Simulation summary

[r²SCAN] Ba3Zn4Si4 in Immm: single-crystal elastic constant C11 = 122 GPa, single-crystal elastic constant C12 = 29.9 GPa, single-crystal elastic constant C13 = 32.8 GPa, single-crystal elastic constant C22 = 76.5 GPa, single-crystal elastic constant C23 = 33.3 GPa, single-crystal elastic constant C33 = 109 GPa
[r²SCAN] Hf3PN in Cmcm, orthorhombic: single-crystal elastic constant C11 = 353 GPa, single-crystal elastic constant C12 = 121 GPa, single-crystal elastic constant C13 = 117 GPa, single-crystal elastic constant C22 = 286 GPa, single-crystal elastic constant C23 = 128 GPa, single-crystal elastic constant C33 = 392 GPa
[r²SCAN] Y4SrS5 in C2/m, monoclinic: single-crystal elastic constant C44 = 43.7 GPa, single-crystal elastic constant C55 = 59.1 GPa, single-crystal elastic constant C66 = 82.2 GPa, single-crystal elastic constant C15 = -9.9 GPa, single-crystal elastic constant C25 = -22.3 GPa, single-crystal elastic constant C35 = 29.2 GPa
[r2SCAN+rVV10] MnSmCsSe3 in Cmcm, orthorhombic: single-crystal elastic constant C11 = 61.3 GPa, single-crystal elastic constant C12 = 15.6 GPa, single-crystal elastic constant C13 = 12.1 GPa, single-crystal elastic constant C22 = 34.6 GPa, single-crystal elastic constant C23 = 11.2 GPa, single-crystal elastic constant C33 = 80.9 GPa
[r²SCAN] orthorhombic rhodium silicide: single-crystal elastic constant C11 = 446 GPa, single-crystal elastic constant C12 = 125 GPa, single-crystal elastic constant C13 = 152 GPa, single-crystal elastic constant C22 = 242 GPa, single-crystal elastic constant C23 = 176 GPa, single-crystal elastic constant C33 = 385 GPa
[r²SCAN] Rh3Ni3Fe2 in Pmmm, orthorhombic: single-crystal elastic constant C44 = 145 GPa, single-crystal elastic constant C55 = 155 GPa, single-crystal elastic constant C66 = 131 GPa
[r2SCAN+rVV10] GaInZnTe2S2 in C2, monoclinic: single-crystal elastic constant C46 = 0.9 GPa
[r²SCAN] Mn3AlB4 in Pmmm: single-crystal elastic constant C44 = 182 GPa, single-crystal elastic constant C55 = 146 GPa, single-crystal elastic constant C66 = 158 GPa
[r²SCAN] AlAuCu4 in C2/m, monoclinic: single-crystal elastic constant C46 = -27.4 GPa
[r²SCAN] Ge3Si13 in P1: single-crystal elastic constant C24 = -6.5 GPa, single-crystal elastic constant C25 = 9.0 GPa, single-crystal elastic constant C26 = 11.2 GPa, single-crystal elastic constant C34 = 9.3 GPa, single-crystal elastic constant C35 = 3.6 GPa, single-crystal elastic constant C36 = -7.1 GPa
[r²SCAN] Zn6Rh2Mn in C2/m, monoclinic: single-crystal elastic constant C46 = 0.0 GPa
[r²SCAN] RuBaF6 in P-1, triclinic: single-crystal elastic constant C24 = 2.5 GPa, single-crystal elastic constant C25 = 7.7 GPa, single-crystal elastic constant C26 = -0.2 GPa, single-crystal elastic constant C34 = 3.0 GPa, single-crystal elastic constant C35 = 1.2 GPa, single-crystal elastic constant C36 = 2.7 GPa
[r2SCAN+U] Ag3MnF7 in Cm: single-crystal elastic constant C11 = 84.3 GPa, single-crystal elastic constant C12 = 54.6 GPa, single-crystal elastic constant C13 = 47.8 GPa, single-crystal elastic constant C22 = 83.0 GPa, single-crystal elastic constant C23 = 44.6 GPa, single-crystal elastic constant C33 = 67.8 GPa
[r2SCAN+rVV10] Bi4Sc2Ba3 in C2/m, monoclinic: single-crystal elastic constant C44 = 15.1 GPa, single-crystal elastic constant C55 = 15.6 GPa, single-crystal elastic constant C66 = 16.8 GPa, single-crystal elastic constant C15 = 3.7 GPa, single-crystal elastic constant C25 = 2.1 GPa, single-crystal elastic constant C35 = -2.6 GPa
[r2SCAN+rVV10] KNH2 (potassium amide) in P2_1/m, monoclinic: single-crystal elastic constant C44 = 7.5 GPa, single-crystal elastic constant C55 = 7.3 GPa, single-crystal elastic constant C66 = 20.1 GPa, single-crystal elastic constant C15 = 3.5 GPa, single-crystal elastic constant C25 = 1.5 GPa, single-crystal elastic constant C35 = -1.9 GPa
[r2SCAN+rVV10] RbCrP2Se5S2 in C2: single-crystal elastic constant C44 = 2.8 GPa, single-crystal elastic constant C55 = 9.4 GPa, single-crystal elastic constant C66 = 20.1 GPa, single-crystal elastic constant C15 = 4.5 GPa, single-crystal elastic constant C25 = -2.1 GPa, single-crystal elastic constant C35 = 1.4 GPa
[r²SCAN] V6Mo5Ir in Immm: single-crystal elastic constant C11 = 380 GPa, single-crystal elastic constant C12 = 152 GPa, single-crystal elastic constant C13 = 216 GPa, single-crystal elastic constant C22 = 449 GPa, single-crystal elastic constant C23 = 148 GPa, single-crystal elastic constant C33 = 387 GPa
[r²SCAN] BiCsO2 in C2/c, monoclinic: single-crystal elastic constant C46 = -5.0 GPa
[r²SCAN] CuSr2O2F in R-3m, rhombohedral: single-crystal elastic constant C11 = 95.2 GPa, single-crystal elastic constant C12 = 63.1 GPa, single-crystal elastic constant C13 = 45.5 GPa, single-crystal elastic constant C33 = 63.5 GPa, single-crystal elastic constant C44 = 18.0 GPa, single-crystal elastic constant C14 = -2.0 GPa
[r2SCAN+U] AlW3O8 in P-1: single-crystal elastic constant C11 = 336 GPa, single-crystal elastic constant C12 = 146 GPa, single-crystal elastic constant C13 = 168 GPa, single-crystal elastic constant C22 = 397 GPa, single-crystal elastic constant C23 = 195 GPa, single-crystal elastic constant C33 = 307 GPa
[r²SCAN] Ir3Mn in Pmmn, orthorhombic: single-crystal elastic constant C44 = 151 GPa, single-crystal elastic constant C55 = 103 GPa, single-crystal elastic constant C66 = 101 GPa
[r2SCAN+U] Ag4Ni3Sb2O10 in C2/m: single-crystal elastic constant C11 = 206 GPa, single-crystal elastic constant C12 = 71.6 GPa, single-crystal elastic constant C13 = 65.0 GPa, single-crystal elastic constant C22 = 214 GPa, single-crystal elastic constant C23 = 63.9 GPa, single-crystal elastic constant C33 = 302 GPa
[r2SCAN+U] Co2FeF6 in C2/m: single-crystal elastic constant C46 = -9.2 GPa
[r²SCAN] GaRu2CaC in Cmcm, orthorhombic: single-crystal elastic constant C44 = 46.8 GPa, single-crystal elastic constant C55 = 63.6 GPa, single-crystal elastic constant C66 = 48.1 GPa